[r2SCAN] YPd14Au (P4/mmm): mean Bader basin volume (Y) = 12.6 Å³, mean Bader basin volume (Pd) = 15.7 Å³, mean Bader basin volume (Au) = 17.5 Å³